Calculated properties

crystal & system & method & highest Hirshfeld spin population on one CH3 group & lowest Hirshfeld spin population on one C atom that bears no H & highest Hirshfeld spin population on one C atom that bears no H & Hirshfeld spin population on the CH group \\
\hline
gaseous C5Me5H⁺ & doublet, cation of: pentamethylcyclopentadiene & ωB97X-D3(BJ) & 0.07 & 0.08 & 0.31 & 0.04 \\